Computed values

LDA gives a (100) film of Ni5Ge (ca. 11 Å thick, outermost nickel exchanged for platinum) a net magnetization of 0.0 μB per atom.